Calculated properties

Calculations on diffusion of the pair of substitutional Mn and a vacancy on Al sites along the Σ3 (112)[1-10] symmetric tilt grain boundary in L12 Al3Sc with RPBE (remark: not checked against measurements) yield a migration barrier (along [1-10]) of 1.36 eV, a migration barrier (along [11-1]) of 1.00 eV, a migration barrier in the easiest direction minus the bulk's of -0.07 eV and a migration barrier in the easiest direction minus the bulk's, plus the segregation energy of -0.45 eV.
Calculations on an O atom (bonded to 1 In and 3 Zn; 3.43 Å from the defect) at interstitial H (charge +1; as a hydroxyl; nearest metals Zn at 2.3 Å, Zn at 2.4 Å, Zn at 2.8 Å, Zn at 2.8 Å and Zn at 2.8 Å) in amorphous In-Zn mixed oxide with a molar In-to-Zn ratio of 1:5 with DFT-r2SCAN (remark: such values missed their lab check; a learned potential made the glass; the sign means little, as η is near 1) yield a quadrupole coupling C_Q of ¹⁷O of -2.41 MHz and a field-gradient asymmetry η of 1.
Calculations on the reaction Ga(CH3)2* → GaCH3* + CH3* (decomposition of an adsorbed fragment; the group's CH3 moves to a surface Si atom that is three or more bonds from its site, and its Ga atom bonds to a surface Si atom that is two bonds from its site) at the two atoms of one dimer (Si-Ga(CH3)2 and Si-CH3) on (001)-(2×1) surface of Si, clean away from the reaction site (2.36 nm² cell) with r2SCAN+rVV10 (remark: this method missed its lab check on barriers; a state with two lone dangling bonds may have a lower, spin-polarized form; the reference surface relaxed to a lower form) yield an activation barrier of 0.19 eV and a reverse barrier of 1.39 eV.
With DFT-r2SCAN, we obtain for vacancy-assisted zinc migration in molybdenum monocarbide (MoC) (P6̄m2, No. 187) (on C's site, paired with a vacancy of C) a Bader charge of Zn (at the transition state) of -0.34 e, a magnetic moment of Zn (at the transition state) of 0 μB, a relaxation volume (at the transition state) of 12.0 Å³, a shortest Zn-Mo distance (at the transition state) of 2.31 Å and a shortest Zn-C distance (at the transition state) of 2.83 Å.